First-principles data

Ni₅AsTe₂ (I4/mmm), two-dimensional crystal, 2 ML
functional: rMS-RPBEl
density of states within about 0.2 eV of the Fermi level: 0.700 states/eV per atom

Cs5AuAs2 (R-3m), (11-20) surface, 6.1 Å film
functional: DFT-r2SCAN
surface energy: 0.19 J/m²

PtCo₅Al₆ (Cmmm)
functional: DFT-PBEsol
density of states within about 0.4 eV of the Fermi level: 0.501 states/eV per atom
spin polarisation near the Fermi level: 21.81 %
largest spin moment on one atom: 0.339 μB

Pd₇Cu₄In (P1̄), (001) slab, thickness t = 6.6 Å
functional: WC
remark: doubtful: it includes the strain energy of another functional's geometry
surface energy: 1.82 J/m²

chalcopyrite cadmium germanium arsenide
functional: DFT-PBEsol
bulk modulus: 62 GPa
observed: bulk modulus = 69.7 GPa

Mn3Fe9CoNi2 (Cm)
functional: DFT-PBEsol
remark: doubtful
calculated band gap: 0.00 eV

TiIrSi (Pnma)
functional: DFT-PBEsol
density of states within about 0.4 eV of the Fermi level: 0.640 states/eV per atom

WNi₃ (P6₃/mmc)
functional: MEAM (force field)
volume: 11.8 Å³ per atom

Ba₂LaTaO₆ (R3̄)
functional: DFT-HSE06
calculated widest gap near the Fermi level: 5.184 eV
calculated gap between filled and empty levels: 5.184 eV

RhIn2 (P4/mmm), Pd substituting for Rh, 1 in 8
functional: HSE12
density of states within about 0.4 eV of the Fermi level: 0.356 states/eV per atom

MgZn₂Cd₃S₂Se₄ (Cm)
functional: DFT-r2SCAN
electron effective mass: 0.15 electron masses

V₅Al (C2/m), Ta(V) (site 2 of 3), site fraction 1/20
functional: DFT-r2SCAN
lattice constant a: 4.329 Å
lattice constant b: 12.47 Å
lattice constant c: 3.068 Å
mean distance from the doped site to its 14 nearest neighbours: 2.818 Å
change in volume per atom: 1.635 %

YFeF₆ (Fm3̄m), (001) slab, thickness t = 12.3 Å
functional: PBEsol+SOC
largest spin moment on one atom: 4.180 μB
largest orbital moment on one atom, in size: 0.013 μB

InGaSe₃ (Cmc2₁)
functional: rVV10
volume: 26.8 Å³ per atom

HfN (hafnium nitride) (P6₃/mmc), Se(N), site fraction 1/24
functional: DFT-PBEsol
density of states within about 0.4 eV of the Fermi level: 0.256 states/eV per atom

Hf₃SiC (Cmcm), (110) slab, thickness t = 6.5 Å
functional: DFT-HSE06
work function: 3.47 eV